## cadmium thiogallate (CdGa₂S₄)
DFT (r2SCAN) results
bulk modulus: 44 GPa

## Co₇O₂(AsO₆)(AsO₄) in Imma, no. 74
r2SCAN+U results
net magnetic moment: 0.00 μB per atom

## CuHg2AlTe4 in Pmn21, (110) surface
r2SCAN+rVV10 results
ionization potential: 5.09 eV

## Hg2BeTe3 in Cc
DFT (r2SCAN) results
volume: 30.4 Å³ per atom

## Zr5Pb3S in P63/mcm
DFT (r2SCAN) results
density: 9.39 g/cm³
energy above competing phases: -59 meV/atom
cohesive energy: 5.20 eV/atom
states at Fermi level: 0.43 per eV per atom

## Hf₂Al intermetallic in I4/mcm, no. 140, (321) facet
DFT (r2SCAN) results
work function: 3.92 eV

## CdBi2 in Pnnm, (010) surface
r2SCAN+rVV10 results
remark: perhaps lowered by a distortion
surface energy: 0.52 J/m²

## Ti8NiZn3 in P4/mmm, (106) surface, no spin
DFT (r2SCAN) results
surface energy: 2.02 J/m²